Formula & Space group & Case & Functional & Remark & Result \\
\hline
Fe6O11H4 & C2 & - & r2SCAN+U+rVV10 & - & density 4.59 g/cm³; E$_{compound}$ − E$_{competing}$ phases 43 meV/atom \\
Co4B6O13 & I-43m & - & r2SCAN+U & - & site magnetic moment (max.) 2.52 μ_B; μ_0M_s 0.00 T; energy by which FM order is favored over the best competing order -13 meV per magnetic atom \\
hexagonal perovskite CsMgCl$_{3}$ & - & - & r2SCAN & - & E$_{f}$ -2.28 eV per atom \\
FeRu(01$\bar{1}$2) slab & R$\bar{3}$m & - & r2SCAN & - & γ$_{surf}$ 2.30 J/m2 \\
CuPtSe$_{2}$ & Immm & - & r2SCAN+rVV10 & - & density 8.69 g/cm³; E$_{compound}$ − E$_{competing}$ phases 137 meV/atom; cohesive energy 4.12 eV per atom; total density of states (TDOS) at E$_{F}$ 0.72 per eV per atom \\
Li8FeCo7Ge8 & P-4m2 & double counting: fixed, bands: r2scan, kelvin: 600 & r2SCAN+DMFT at 600 K with a fixed double counting & - & proportion of states on the magnetic ions at the poorer edge of the DMFT band gap, defined as 0 if the gap is absent or set by a broad band 0.00 % \\
EuPtTiTe$_{5}$ & C2/m & - & r2SCAN & the magnetic order is undecided & site magnetic moment (max.) 6.79 μ_B; μ_0M_s 0.32 T; Fermi-level spin polarization magnitude 68 %; energy by which FM order is favored over the best competing order 0.0 meV per magnetic atom \\
Li$_{2}$CdSnGe(011) slab & Imma & - & r2SCAN & - & γ$_{surf}$ 0.44 J/m2 \\
Cu$_{4}$O$_{3}$ & I$\bar{4}$3d & - & r2SCAN & - & magnetization M 0.00 μ_B/atom \\
Cr3CoB2 & Fmm2 & - & r2SCAN & - & calculated bandgap energy 0.00 eV \\
Na$_{4}$Ba$_{8}$IBr$_{3}$O$_{24}$ & Pm$\bar{3}$m & - & r2SCAN & - & modulus of elasticity in shear 55 GPa; Young's modulus of elasticity 136 GPa \\
ScNb$_{3}$Fe$_{3}$CoAl$_{16}$ & P4mm & - & r2SCAN & - & calculated bandgap energy 0.00 eV \\
Mg$_{2}$InO$_{4}$ & Cm & - & r2SCAN & the magnetic order is undecided & site magnetic moment (max.) 0.09 μ_B; Fermi-level spin polarization magnitude 87 % \\
Zn$_{2}$Co$_{3}$IrS$_{8}$ & P4$_{3}$32 & - & r2SCAN & - & average volume per atom 16.2 Å^3/atom \\
NiFeAl2S5 & P2/m & - & r2SCAN+rVV10 & - & magnetization M 0.00 μ_B/atom \\
TiTe3 & P21/m & (100) surface & r2SCAN+rVV10 & - & electron work function 4.62 eV \\